Relaxed structures from a DFT study of interstitial F at the coincidence interface of tetragonal MoSi2(110) with N-terminated wurtzite AlN(000-1)

They can include metastable forms and reference structures, such as a clean host or a free molecule. Learned potentials proposed many of the starting structures, and made any amorphous part.

A slab (Al36FMo27N36Si54, net moment 6.1 μB), relaxed in r2SCAN with the first 30 atoms held:
154
Lattice="9.0347 0 0 4.4959 7.8367 0 0 0 37.78" pbc="T T F"
N 1.298 1.207 13.974
N 8.833 3.816 14.021
N 7.306 6.453 14.024
N 4.281 1.218 14.091
N 7.326 1.229 14.098
N 2.79 3.796 14.084
N 5.795 3.817 14.109
N 4.314 6.432 14.093
N 10.301 6.428 14.138
Al 2.757 0.34 14.695
Al 8.858 0.356 14.735
Al 10.304 2.911 14.682
Al 5.811 0.359 14.801
Al 4.296 2.95 14.805
Al 7.338 2.995 14.759
Al 8.756 5.531 14.757
Al 5.85 5.563 14.759
Al 11.84 5.551 14.793
Si 12.154 7.495 17.202
Mo 0.936 0.997 17.265
Si 7.702 2.291 17.278
Si 9.954 3.616 17.256
Mo 7.682 4.904 17.3
Si 5.426 6.222 17.276
Si 9.951 6.218 17.268
Si 7.698 7.517 17.259
Mo 5.437 1.001 17.413
Si 3.211 2.314 17.371
Si 5.39 3.575 17.36
Mo 3.178 4.898 17.41
N 5.815 0.337 6.5
N 10.325 2.952 6.505
N 5.798 5.563 6.502
N 4.301 2.95 6.748
N 7.311 2.95 6.75
N 11.822 5.565 6.749
N 2.804 0.339 6.754
N 8.824 0.337 6.755
N 8.813 5.565 6.752
Al 4.383 1.169 7.102
Al 7.246 1.169 7.107
Al 1.295 1.293 7.095
Al 2.726 3.784 7.099
Al 8.888 3.782 7.097
Al 5.806 3.906 7.101
Al 4.364 6.392 7.106
Al 7.233 6.392 7.099
Al 10.318 6.52 7.108
N 1.294 1.206 9.038
N 4.314 1.214 9.042
N 7.317 1.212 9.047
N 2.803 3.83 9.04
N 5.807 3.82 9.04
N 8.812 3.826 9.038
N 4.29 6.432 9.046
N 7.308 6.433 9.039
N 10.322 6.437 9.048
Al 2.809 0.339 9.621
Al 8.819 0.335 9.634
Al 4.303 2.952 9.643
Al 7.31 2.951 9.641
Al 10.327 2.956 9.615
Al 5.799 5.561 9.637
Al 8.817 5.567 9.637
Al 5.815 0.338 9.658
Al 11.822 5.565 9.658
N 2.812 0.34 11.526
N 8.813 0.332 11.546
N 10.33 2.957 11.522
N 8.819 5.568 11.546
N 5.814 0.336 11.581
N 4.303 2.951 11.559
N 7.306 2.951 11.557
N 5.797 5.557 11.553
N 11.819 5.565 11.582
Al 1.296 1.209 12.087
Al 8.822 3.825 12.13
Al 7.309 6.438 12.132
Al 4.303 1.213 12.171
Al 7.32 1.215 12.183
Al 2.796 3.818 12.166
Al 5.803 3.821 12.177
Al 4.298 6.434 12.18
Al 10.311 6.432 12.21
Si 4.323 0.34 19.538
Si 8.851 0.348 19.479
Si 2.035 1.633 19.532
Si 6.562 1.638 19.539
Mo 8.826 2.95 19.544
Si 6.575 4.263 19.535
Si 11.087 4.262 19.536
Si 4.292 5.558 19.536
Si 8.803 5.553 19.501
Mo 6.556 6.869 19.544
Mo 4.304 2.948 19.614
Mo 11.077 6.871 19.568
Mo 0.922 0.989 21.81
Mo 5.442 0.99 21.831
Si 3.186 2.3 21.81
Si 7.71 2.302 21.796
Si 5.431 3.6 21.816
Si 9.939 3.598 21.798
Mo 3.175 4.912 21.828
Mo 7.695 4.911 21.817
Si 5.443 6.225 21.8
Si 9.957 6.222 21.795
Si 7.672 7.512 21.804
Si 12.188 7.515 21.793
Si 4.325 0.341 24.079
Si 8.839 0.337 24.058
Si 2.04 1.631 24.054
Si 6.556 1.634 24.07
Mo 8.829 2.943 24.075
Mo 4.308 2.954 24.076
Si 6.586 4.27 24.075
Si 11.088 4.264 24.057
Si 4.293 5.561 24.066
Si 8.809 5.56 24.074
Mo 6.556 6.873 24.083
Mo 11.07 6.866 24.083
Mo 0.921 0.97 26.335
Mo 5.439 0.987 26.346
Si 3.182 2.294 26.294
Si 7.7 2.298 26.323
Si 5.444 3.607 26.302
Si 9.939 3.594 26.318
Mo 3.18 4.913 26.336
Mo 7.692 4.915 26.334
Si 12.188 7.518 26.326
Si 5.458 6.214 26.359
Si 9.944 6.221 26.376
Si 7.676 7.504 26.394
Si 2.08 1.636 28.512
Mo 4.273 2.955 28.498
Mo 8.846 2.952 28.514
Si 11.02 4.31 28.534
Si 4.339 5.435 28.547
Si 8.842 0.41 28.575
Si 6.51 1.74 28.602
Si 6.64 4.216 28.61
Mo 11.083 6.894 28.573
Si 4.376 0.257 28.701
Mo 6.547 6.829 28.674
Si 8.832 5.567 28.797
Si 3.576 1.456 30.597
Mo 4.072 6.718 30.572
Si 7.51 1.193 30.651
Mo 1.035 1.336 30.705
Si 9.758 3.838 30.749
Mo 3.277 3.922 30.652
Si 5.786 4.842 30.804
Si 10.712 6.056 31.001
Si 6.53 6.991 31.285
F 9.837 6.73 32.186

A slab (Al36FMo27N36Si54, net moment 6.1 μB), relaxed in r2SCAN with the first 30 atoms held:
154
Lattice="9.0347 0 0 4.4959 7.8367 0 0 0 37.78" pbc="T T F"
N 1.298 1.207 13.974
N 8.833 3.816 14.021
N 7.306 6.453 14.024
N 4.281 1.218 14.091
N 7.326 1.229 14.098
N 2.79 3.796 14.084
N 5.795 3.817 14.109
N 4.314 6.432 14.093
N 10.301 6.428 14.138
Al 2.757 0.34 14.695
Al 8.858 0.356 14.735
Al 10.304 2.911 14.682
Al 5.811 0.359 14.801
Al 4.296 2.95 14.805
Al 7.338 2.995 14.759
Al 8.756 5.531 14.757
Al 5.85 5.563 14.759
Al 11.84 5.551 14.793
Si 12.154 7.495 17.202
Mo 0.936 0.997 17.265
Si 7.702 2.291 17.278
Si 9.954 3.616 17.256
Mo 7.682 4.904 17.3
Si 5.426 6.222 17.276
Si 9.951 6.218 17.268
Si 7.698 7.517 17.259
Mo 5.437 1.001 17.413
Si 3.211 2.314 17.371
Si 5.39 3.575 17.36
Mo 3.178 4.898 17.41
N 5.815 0.337 6.5
N 10.325 2.952 6.505
N 5.798 5.564 6.502
N 4.301 2.95 6.748
N 7.311 2.95 6.75
N 11.822 5.565 6.749
N 2.804 0.339 6.754
N 8.823 0.337 6.755
N 8.813 5.565 6.752
Al 4.383 1.169 7.102
Al 7.246 1.169 7.107
Al 1.295 1.293 7.095
Al 2.726 3.784 7.1
Al 8.888 3.782 7.097
Al 5.806 3.906 7.101
Al 4.364 6.392 7.105
Al 7.233 6.392 7.099
Al 10.318 6.52 7.108
N 1.294 1.206 9.038
N 4.314 1.214 9.042
N 7.317 1.212 9.046
N 2.803 3.83 9.041
N 5.806 3.82 9.04
N 8.812 3.826 9.038
N 4.29 6.433 9.046
N 7.308 6.433 9.039
N 10.322 6.437 9.047
Al 2.809 0.339 9.621
Al 8.819 0.335 9.634
Al 4.303 2.952 9.643
Al 7.31 2.951 9.641
Al 10.327 2.956 9.615
Al 5.799 5.561 9.637
Al 8.817 5.567 9.637
Al 5.815 0.338 9.658
Al 11.822 5.565 9.658
N 2.812 0.34 11.526
N 8.813 0.332 11.546
N 10.33 2.957 11.522
N 8.819 5.568 11.546
N 5.814 0.336 11.581
N 4.303 2.951 11.559
N 7.306 2.951 11.557
N 5.797 5.557 11.553
N 11.819 5.565 11.581
Al 1.296 1.209 12.087
Al 8.822 3.825 12.129
Al 7.309 6.438 12.132
Al 4.303 1.213 12.172
Al 7.32 1.215 12.183
Al 2.796 3.818 12.166
Al 5.803 3.821 12.177
Al 4.298 6.434 12.18
Al 10.311 6.432 12.21
Si 4.323 0.34 19.538
Si 8.851 0.348 19.478
Si 2.034 1.633 19.532
Si 6.561 1.638 19.538
Mo 8.826 2.95 19.544
Si 6.575 4.263 19.535
Si 11.087 4.262 19.536
Si 4.292 5.558 19.536
Si 8.802 5.553 19.501
Mo 6.556 6.869 19.545
Mo 4.304 2.948 19.615
Mo 11.077 6.871 19.569
Mo 0.922 0.99 21.811
Mo 5.442 0.99 21.832
Si 3.187 2.3 21.811
Si 7.71 2.302 21.794
Si 5.43 3.6 21.817
Si 9.939 3.598 21.797
Mo 3.175 4.912 21.829
Mo 7.694 4.91 21.818
Si 5.443 6.225 21.8
Si 9.958 6.223 21.794
Si 7.671 7.512 21.805
Si 12.189 7.515 21.791
Si 4.325 0.343 24.082
Si 8.841 0.339 24.057
Si 2.041 1.633 24.056
Si 6.556 1.635 24.065
Mo 8.829 2.945 24.077
Mo 4.307 2.955 24.081
Si 6.584 4.269 24.073
Si 11.09 4.264 24.055
Si 4.293 5.56 24.069
Si 8.808 5.559 24.069
Mo 6.555 6.872 24.085
Mo 11.072 6.864 24.083
Mo 0.927 0.971 26.334
Mo 5.442 0.99 26.345
Si 3.186 2.295 26.307
Si 7.699 2.295 26.317
Si 5.444 3.602 26.31
Si 9.941 3.602 26.313
Mo 7.685 4.921 26.337
Si 12.19 7.515 26.319
Mo 3.182 4.91 26.351
Si 5.455 6.219 26.363
Si 9.944 6.225 26.36
Si 7.672 7.508 26.387
Si 2.031 1.679 28.53
Mo 4.281 2.931 28.533
Mo 8.855 2.966 28.479
Si 4.337 5.447 28.541
Si 4.373 0.247 28.634
Si 8.825 0.417 28.568
Si 6.536 1.716 28.647
Si 6.649 4.196 28.606
Si 11.01 4.323 28.565
Mo 11.081 6.907 28.566
Si 8.808 5.557 28.735
Mo 6.557 6.841 28.684
Si 3.408 1.153 30.579
Mo 3.223 3.705 30.648
Mo 4.024 6.704 30.599
Mo 0.867 1.317 30.724
Si 5.636 4.787 30.724
Si 7.346 1.058 30.796
Si 9.627 3.759 30.836
Si 10.783 5.804 30.854
Si 6.494 6.961 31.31
F 6.332 1.447 31.99

A slab (Al36FMo27N36Si54, net moment 6.5 μB), relaxed in r2SCAN with the first 30 atoms held:
154
Lattice="9.0347 0 0 4.4959 7.8367 0 0 0 37.78" pbc="T T F"
N 1.298 1.207 13.974
N 8.833 3.816 14.021
N 7.306 6.453 14.024
N 4.281 1.218 14.091
N 7.326 1.229 14.098
N 2.79 3.796 14.084
N 5.795 3.817 14.109
N 4.314 6.432 14.093
N 10.301 6.428 14.138
Al 2.757 0.34 14.695
Al 8.858 0.356 14.735
Al 10.304 2.911 14.682
Al 5.811 0.359 14.801
Al 4.296 2.95 14.805
Al 7.338 2.995 14.759
Al 8.756 5.531 14.757
Al 5.85 5.563 14.759
Al 11.84 5.551 14.793
Si 12.154 7.495 17.202
Mo 0.936 0.997 17.265
Si 7.702 2.291 17.278
Si 9.954 3.616 17.256
Mo 7.682 4.904 17.3
Si 5.426 6.222 17.276
Si 9.951 6.218 17.268
Si 7.698 7.517 17.259
Mo 5.437 1.001 17.413
Si 3.211 2.314 17.371
Si 5.39 3.575 17.36
Mo 3.178 4.898 17.41
N 5.815 0.337 6.499
N 10.325 2.952 6.505
N 5.798 5.563 6.502
N 4.301 2.95 6.748
N 7.311 2.95 6.75
N 11.822 5.565 6.749
N 2.804 0.339 6.754
N 8.823 0.337 6.755
N 8.813 5.565 6.752
Al 4.383 1.169 7.102
Al 7.246 1.169 7.107
Al 1.295 1.293 7.096
Al 2.726 3.784 7.099
Al 8.888 3.782 7.097
Al 5.806 3.906 7.101
Al 4.364 6.392 7.106
Al 7.233 6.392 7.099
Al 10.318 6.52 7.108
N 1.294 1.206 9.038
N 4.314 1.214 9.042
N 7.317 1.212 9.047
N 2.803 3.83 9.041
N 5.807 3.82 9.04
N 8.812 3.826 9.039
N 4.29 6.432 9.046
N 7.308 6.433 9.039
N 10.322 6.437 9.047
Al 2.809 0.339 9.621
Al 8.819 0.335 9.634
Al 4.303 2.952 9.643
Al 7.31 2.951 9.641
Al 10.327 2.956 9.615
Al 5.799 5.561 9.637
Al 8.817 5.567 9.637
Al 5.815 0.338 9.658
Al 11.822 5.565 9.658
N 2.812 0.34 11.526
N 8.813 0.332 11.546
N 10.33 2.957 11.522
N 8.819 5.568 11.546
N 5.814 0.336 11.581
N 4.303 2.951 11.559
N 7.306 2.951 11.557
N 5.797 5.557 11.553
N 11.819 5.565 11.582
Al 1.296 1.209 12.087
Al 8.822 3.825 12.129
Al 7.309 6.438 12.132
Al 4.303 1.213 12.171
Al 7.32 1.215 12.183
Al 2.796 3.818 12.166
Al 5.803 3.821 12.177
Al 4.298 6.434 12.18
Al 10.311 6.432 12.21
Si 4.323 0.34 19.538
Si 8.851 0.348 19.479
Si 2.034 1.633 19.532
Si 6.562 1.638 19.538
Mo 8.826 2.95 19.544
Si 6.575 4.263 19.535
Si 11.087 4.262 19.536
Si 4.292 5.558 19.536
Si 8.802 5.553 19.501
Mo 6.556 6.869 19.544
Mo 4.304 2.948 19.615
Mo 11.078 6.871 19.569
Mo 0.923 0.99 21.812
Mo 5.442 0.99 21.831
Si 3.187 2.3 21.811
Si 7.711 2.302 21.796
Si 5.431 3.6 21.816
Si 9.939 3.598 21.798
Mo 3.174 4.912 21.829
Mo 7.695 4.91 21.817
Si 5.443 6.225 21.799
Si 9.958 6.223 21.794
Si 7.671 7.512 21.804
Si 12.189 7.515 21.791
Si 4.326 0.343 24.077
Si 8.841 0.339 24.058
Si 2.04 1.632 24.06
Si 6.557 1.635 24.066
Mo 8.829 2.946 24.077
Mo 4.309 2.955 24.079
Si 6.585 4.269 24.076
Si 11.089 4.264 24.058
Si 4.292 5.561 24.066
Si 8.809 5.559 24.067
Mo 6.557 6.871 24.082
Mo 11.071 6.866 24.083
Mo 0.927 0.974 26.338
Mo 5.436 0.996 26.341
Si 3.184 2.3 26.304
Si 7.703 2.293 26.322
Si 5.439 3.606 26.308
Si 9.938 3.596 26.324
Mo 3.18 4.907 26.343
Mo 7.69 4.918 26.342
Si 12.191 7.521 26.327
Si 5.452 6.218 26.354
Si 9.943 6.223 26.361
Si 7.676 7.508 26.383
Si 2.078 1.643 28.519
Mo 8.847 2.946 28.515
Mo 4.282 2.961 28.532
Si 4.303 5.5 28.542
Mo 11.072 6.9 28.542
Si 8.839 0.385 28.598
Si 6.506 1.715 28.615
Si 6.652 4.194 28.574
Si 10.996 4.33 28.552
Si 4.37 0.267 28.665
Mo 6.554 6.836 28.659
Si 8.81 5.576 28.788
Si 3.547 1.356 30.648
Si 5.559 4.718 30.621
Si 7.479 1.13 30.676
Mo 1.018 1.377 30.721
Mo 3.181 3.793 30.669
Mo 4.11 6.725 30.675
Si 9.657 3.82 30.802
Si 10.822 5.932 30.867
Si 6.581 7.028 31.208
F 7.626 6.48 32.306

A slab (Al36FMo27N36Si54, net moment 5.1 μB), relaxed in r2SCAN with the first 30 atoms held:
154
Lattice="9.0347 0 0 4.4959 7.8367 0 0 0 37.78" pbc="T T F"
N 1.298 1.207 13.974
N 8.833 3.816 14.021
N 7.306 6.453 14.024
N 4.281 1.218 14.091
N 7.326 1.229 14.098
N 2.79 3.796 14.084
N 5.795 3.817 14.109
N 4.314 6.432 14.093
N 10.301 6.428 14.138
Al 2.757 0.34 14.695
Al 8.858 0.356 14.735
Al 10.304 2.911 14.682
Al 5.811 0.359 14.801
Al 4.296 2.95 14.805
Al 7.338 2.995 14.759
Al 8.756 5.531 14.757
Al 5.85 5.563 14.759
Al 11.84 5.551 14.793
Si 12.154 7.495 17.202
Mo 0.936 0.997 17.265
Si 7.702 2.291 17.278
Si 9.954 3.616 17.256
Mo 7.682 4.904 17.3
Si 5.426 6.222 17.276
Si 9.951 6.218 17.268
Si 7.698 7.517 17.259
Mo 5.437 1.001 17.413
Si 3.211 2.314 17.371
Si 5.39 3.575 17.36
Mo 3.178 4.898 17.41
F 11.819 5.569 5.152
N 5.813 0.338 6.512
N 10.327 2.951 6.519
N 5.799 5.566 6.515
N 11.822 5.565 6.621
N 4.301 2.954 6.747
N 7.312 2.95 6.745
N 2.804 0.339 6.755
N 8.82 0.335 6.754
N 8.817 5.563 6.751
Al 4.381 1.173 7.105
Al 7.245 1.171 7.105
Al 1.294 1.289 7.098
Al 2.726 3.78 7.108
Al 8.887 3.781 7.095
Al 5.808 3.905 7.099
Al 4.368 6.394 7.112
Al 7.238 6.393 7.102
Al 10.315 6.522 7.115
N 1.294 1.203 9.041
N 4.312 1.216 9.044
N 7.318 1.212 9.046
N 2.803 3.842 9.032
N 5.806 3.819 9.04
N 8.811 3.827 9.038
N 4.28 6.427 9.036
N 7.31 6.434 9.042
N 10.332 6.431 9.039
Al 2.809 0.339 9.624
Al 8.818 0.332 9.633
Al 4.301 2.955 9.642
Al 7.31 2.951 9.642
Al 10.328 2.957 9.61
Al 5.797 5.561 9.632
Al 8.82 5.567 9.636
Al 5.816 0.336 9.653
Al 11.822 5.565 9.678
N 2.812 0.34 11.528
N 8.813 0.33 11.545
N 10.331 2.958 11.519
N 8.821 5.569 11.545
N 5.814 0.335 11.578
N 4.302 2.953 11.558
N 7.306 2.951 11.557
N 5.796 5.558 11.55
N 11.819 5.565 11.589
Al 1.295 1.21 12.086
Al 8.823 3.825 12.129
Al 7.309 6.438 12.132
Al 4.304 1.214 12.171
Al 7.32 1.214 12.182
Al 2.795 3.816 12.17
Al 5.802 3.821 12.176
Al 4.3 6.434 12.183
Al 10.31 6.434 12.214
Si 4.323 0.341 19.538
Si 8.851 0.349 19.479
Si 2.034 1.634 19.532
Si 6.562 1.638 19.538
Mo 8.826 2.95 19.544
Si 6.575 4.264 19.535
Si 11.087 4.262 19.536
Si 4.292 5.558 19.536
Si 8.802 5.553 19.501
Mo 6.556 6.869 19.544
Mo 4.304 2.948 19.615
Mo 11.077 6.871 19.569
Mo 0.922 0.99 21.811
Mo 5.442 0.991 21.831
Si 3.186 2.301 21.811
Si 7.71 2.303 21.796
Si 5.43 3.601 21.816
Si 9.939 3.599 21.798
Mo 3.174 4.912 21.829
Mo 7.694 4.911 21.818
Si 5.442 6.226 21.801
Si 9.958 6.223 21.794
Si 7.671 7.513 21.804
Si 12.189 7.515 21.791
Si 4.325 0.343 24.077
Si 8.84 0.339 24.057
Si 2.039 1.633 24.058
Si 6.558 1.636 24.066
Mo 8.83 2.945 24.079
Mo 4.307 2.955 24.078
Si 6.584 4.27 24.073
Si 11.09 4.264 24.06
Si 4.292 5.561 24.07
Si 8.809 5.56 24.071
Mo 6.554 6.873 24.085
Mo 11.072 6.866 24.081
Mo 0.923 0.975 26.341
Mo 5.438 0.993 26.336
Si 3.183 2.297 26.302
Si 7.702 2.299 26.324
Si 5.441 3.608 26.305
Si 9.939 3.596 26.327
Mo 3.182 4.909 26.348
Mo 7.689 4.916 26.337
Si 12.192 7.52 26.321
Si 5.454 6.216 26.362
Si 9.947 6.22 26.358
Si 7.672 7.508 26.385
Si 2.062 1.656 28.529
Mo 4.273 2.95 28.524
Mo 8.842 2.964 28.525
Mo 11.081 6.909 28.538
Si 4.379 0.256 28.649
Si 8.838 0.4 28.585
Si 6.503 1.733 28.597
Si 6.64 4.215 28.607
Si 11.013 4.328 28.574
Si 4.332 5.458 28.564
Si 8.818 5.569 28.73
Mo 6.558 6.836 28.667
Si 7.499 1.206 30.65
Si 3.537 1.275 30.621
Mo 4.067 6.731 30.613
Mo 1.004 1.334 30.727
Mo 3.29 3.779 30.669
Si 9.704 3.786 30.828
Si 5.72 4.838 30.771
Si 10.804 5.874 30.84
Si 6.58 6.979 31.287

A slab (Al36FMo27N36Si54, net moment 1.2 μB), relaxed in r2SCAN with the first 30 atoms held:
154
Lattice="9.0347 0 0 4.4959 7.8367 0 0 0 37.78" pbc="T T F"
N 1.298 1.207 13.974
N 8.833 3.816 14.021
N 7.306 6.453 14.024
N 4.281 1.218 14.091
N 7.326 1.229 14.098
N 2.79 3.796 14.084
N 5.795 3.817 14.109
N 4.314 6.432 14.093
N 10.301 6.428 14.138
Al 2.757 0.34 14.695
Al 8.858 0.356 14.735
Al 10.304 2.911 14.682
Al 5.811 0.359 14.801
Al 4.296 2.95 14.805
Al 7.338 2.995 14.759
Al 8.756 5.531 14.757
Al 5.85 5.563 14.759
Al 11.84 5.551 14.793
Si 12.154 7.495 17.202
Mo 0.936 0.997 17.265
Si 7.702 2.291 17.278
Si 9.954 3.616 17.256
Mo 7.682 4.904 17.3
Si 5.426 6.222 17.276
Si 9.951 6.218 17.268
Si 7.698 7.517 17.259
Mo 5.437 1.001 17.413
Si 3.211 2.314 17.371
Si 5.39 3.575 17.36
Mo 3.178 4.898 17.41
N 8.704 0.501 4.477
N 8.464 0.683 5.531
N 2.76 0.322 6.546
N 5.831 0.366 6.48
N 10.204 2.923 6.523
N 11.783 5.603 6.505
N 4.272 2.932 6.609
N 5.8 5.538 6.558
F 7.313 2.959 6.668
N 8.771 5.586 6.771
Al 2.732 3.84 6.888
Al 4.29 1.171 6.965
Al 5.653 3.884 7.131
Al 7.206 6.482 7.091
Al 10.353 6.499 7.051
Al 7.12 1.221 7.194
Al 1.595 1.387 7.236
Al 8.935 3.87 7.237
Al 4.268 6.105 7.177
N 4.324 1.202 9.016
N 7.363 1.229 8.993
N 2.781 3.829 9.004
N 5.826 3.798 9.021
N 4.286 6.449 9.02
N 10.311 6.448 9.029
N 1.285 1.21 9.057
N 8.794 3.824 9.079
N 7.3 6.424 9.052
Al 2.837 0.328 9.615
Al 5.797 0.334 9.642
Al 4.279 2.938 9.588
Al 10.34 2.975 9.648
Al 5.809 5.551 9.634
Al 11.795 5.551 9.63
Al 8.839 0.327 9.663
Al 7.304 2.964 9.701
Al 8.813 5.592 9.653
N 2.811 0.34 11.522
N 8.811 0.332 11.544
N 4.301 2.952 11.535
N 10.326 2.957 11.535
N 5.791 5.553 11.546
N 5.825 0.341 11.565
N 7.304 2.945 11.573
N 8.82 5.57 11.554
N 11.819 5.568 11.564
Al 1.301 1.208 12.099
Al 8.824 3.829 12.146
Al 7.304 6.439 12.135
Al 4.305 1.218 12.163
Al 7.32 1.209 12.204
Al 2.801 3.82 12.163
Al 5.788 3.818 12.184
Al 4.293 6.428 12.185
Al 10.315 6.436 12.21
Si 4.323 0.34 19.539
Si 8.851 0.349 19.479
Si 2.034 1.634 19.533
Si 6.562 1.638 19.539
Mo 8.826 2.95 19.544
Si 6.575 4.264 19.536
Si 11.086 4.263 19.537
Si 4.291 5.559 19.537
Si 8.802 5.554 19.501
Mo 6.556 6.869 19.545
Mo 4.304 2.948 19.614
Mo 11.077 6.871 19.57
Mo 0.922 0.99 21.811
Mo 5.442 0.991 21.831
Si 3.186 2.301 21.812
Si 7.71 2.303 21.796
Si 5.429 3.601 21.817
Si 9.939 3.599 21.799
Mo 3.174 4.912 21.83
Mo 7.694 4.911 21.818
Si 5.442 6.226 21.801
Si 9.957 6.223 21.795
Si 7.671 7.513 21.804
Si 12.188 7.516 21.792
Si 4.324 0.343 24.077
Si 8.84 0.34 24.058
Si 2.039 1.633 24.058
Si 6.557 1.637 24.066
Mo 8.829 2.946 24.079
Mo 4.307 2.956 24.078
Si 6.584 4.27 24.073
Si 11.089 4.265 24.06
Si 4.291 5.561 24.07
Si 8.808 5.561 24.071
Mo 6.554 6.873 24.085
Mo 11.071 6.866 24.082
Mo 0.922 0.975 26.341
Mo 5.437 0.994 26.336
Si 3.182 2.298 26.302
Si 7.701 2.299 26.324
Si 5.441 3.608 26.305
Si 9.938 3.597 26.328
Mo 3.182 4.909 26.349
Mo 7.689 4.917 26.337
Si 12.191 7.521 26.322
Si 5.454 6.217 26.363
Si 9.946 6.221 26.359
Si 7.672 7.509 26.385
Si 2.061 1.657 28.529
Mo 4.272 2.951 28.524
Mo 8.842 2.965 28.526
Mo 11.08 6.91 28.538
Si 4.378 0.257 28.649
Si 8.837 0.401 28.585
Si 6.502 1.734 28.597
Si 6.639 4.216 28.607
Si 11.012 4.329 28.574
Si 4.331 5.459 28.564
Si 8.817 5.57 28.732
Mo 6.557 6.837 28.667
Si 7.497 1.204 30.65
Si 3.536 1.275 30.621
Mo 4.068 6.731 30.614
Mo 1.002 1.335 30.727
Mo 3.289 3.78 30.67
Si 9.703 3.787 30.828
Si 5.719 4.838 30.771
Si 10.804 5.875 30.842
Si 6.58 6.981 31.287

A slab (Al36Mo27N36Si54, net moment 2 μB), relaxed in r2SCAN with the first 30 atoms held:
153
Lattice="9.0347 0 0 4.4959 7.8367 0 0 0 37.78" pbc="T T F"
N 1.298 1.207 13.974
N 8.833 3.816 14.021
N 7.306 6.453 14.024
N 4.281 1.218 14.091
N 7.326 1.229 14.098
N 2.79 3.796 14.084
N 5.795 3.817 14.109
N 4.314 6.432 14.093
N 10.301 6.428 14.138
Al 2.757 0.34 14.695
Al 8.858 0.356 14.735
Al 10.304 2.911 14.682
Al 5.811 0.359 14.801
Al 4.296 2.95 14.805
Al 7.338 2.995 14.759
Al 8.756 5.531 14.757
Al 5.85 5.563 14.759
Al 11.84 5.551 14.793
Si 12.154 7.495 17.202
Mo 0.936 0.997 17.265
Si 7.702 2.291 17.278
Si 9.954 3.616 17.256
Mo 7.682 4.904 17.3
Si 5.426 6.222 17.276
Si 9.951 6.218 17.268
Si 7.698 7.517 17.259
Mo 5.437 1.001 17.413
Si 3.211 2.314 17.371
Si 5.39 3.575 17.36
Mo 3.178 4.898 17.41
N 8.887 0.218 4.281
N 8.912 0.158 5.373
N 10.192 2.901 6.536
N 5.842 5.515 6.54
N 11.804 5.569 6.502
N 2.811 0.312 6.55
N 5.931 0.41 6.553
N 4.287 2.948 6.764
N 8.82 5.542 6.791
Al 4.336 1.112 7.028
Al 2.657 3.855 6.983
Al 4.299 6.109 7.128
Al 7.252 6.459 7.083
Al 10.401 6.509 7.052
Al 1.559 1.332 7.186
Al 7.076 1.531 7.246
Al 8.772 3.747 7.174
Al 5.846 3.862 7.159
N 1.282 1.194 9.03
N 4.323 1.215 9.024
N 2.788 3.818 8.999
N 4.294 6.449 8.989
N 7.308 6.425 9.048
N 10.32 6.448 9.029
N 7.344 1.238 9.064
N 5.809 3.809 9.071
N 8.792 3.825 9.077
Al 2.828 0.327 9.608
Al 5.811 0.334 9.645
Al 8.825 0.327 9.649
Al 4.281 2.943 9.63
Al 10.323 2.961 9.617
Al 5.807 5.569 9.636
Al 8.822 5.582 9.636
Al 11.808 5.558 9.615
Al 7.309 2.971 9.72
N 2.812 0.342 11.518
N 8.814 0.329 11.543
N 10.328 2.954 11.519
N 5.792 5.559 11.55
N 8.822 5.571 11.55
N 5.819 0.34 11.574
N 4.298 2.952 11.553
N 7.303 2.953 11.595
N 11.823 5.565 11.556
Al 1.299 1.208 12.091
Al 8.828 3.831 12.139
Al 7.309 6.44 12.129
Al 4.304 1.214 12.167
Al 7.32 1.21 12.195
Al 2.794 3.82 12.161
Al 5.79 3.825 12.186
Al 4.294 6.43 12.183
Al 10.316 6.434 12.203
Si 4.323 0.34 19.538
Si 8.851 0.348 19.479
Si 2.035 1.633 19.532
Si 6.562 1.638 19.538
Mo 8.826 2.95 19.544
Si 6.575 4.263 19.535
Si 11.087 4.262 19.536
Si 4.292 5.558 19.537
Si 8.803 5.553 19.501
Mo 6.556 6.869 19.544
Mo 4.305 2.948 19.615
Mo 11.077 6.871 19.569
Mo 0.923 0.99 21.811
Mo 5.443 0.99 21.831
Si 3.186 2.3 21.811
Si 7.711 2.302 21.796
Si 5.43 3.6 21.817
Si 9.94 3.598 21.799
Mo 3.175 4.912 21.829
Mo 7.695 4.91 21.818
Si 5.442 6.225 21.801
Si 9.958 6.223 21.794
Si 7.671 7.512 21.804
Si 12.189 7.515 21.791
Si 4.325 0.342 24.077
Si 8.841 0.339 24.057
Si 2.04 1.632 24.058
Si 6.558 1.636 24.066
Mo 8.83 2.945 24.079
Mo 4.308 2.955 24.078
Si 6.584 4.269 24.073
Si 11.09 4.264 24.06
Si 4.292 5.56 24.07
Si 8.809 5.559 24.071
Mo 6.555 6.872 24.085
Mo 11.072 6.865 24.082
Mo 0.923 0.974 26.341
Mo 5.439 0.992 26.336
Si 3.183 2.297 26.302
Si 7.702 2.298 26.324
Si 5.442 3.607 26.305
Si 9.94 3.595 26.328
Mo 3.183 4.908 26.348
Mo 7.69 4.915 26.337
Si 12.193 7.519 26.322
Si 5.455 6.215 26.362
Si 9.948 6.219 26.359
Si 7.673 7.507 26.385
Si 2.063 1.655 28.529
Mo 4.274 2.95 28.524
Mo 8.843 2.963 28.525
Mo 11.081 6.908 28.538
Si 4.38 0.256 28.649
Si 8.839 0.399 28.585
Si 6.504 1.732 28.597
Si 6.641 4.214 28.607
Si 11.014 4.327 28.574
Si 4.332 5.457 28.564
Si 8.819 5.568 28.732
Mo 6.559 6.835 28.666
Si 7.498 1.202 30.649
Si 3.538 1.275 30.621
Mo 4.07 6.729 30.614
Mo 1.005 1.333 30.727
Mo 3.291 3.779 30.669
Si 9.705 3.786 30.828
Si 5.722 4.837 30.771
Si 10.806 5.875 30.842
Si 6.583 6.98 31.286
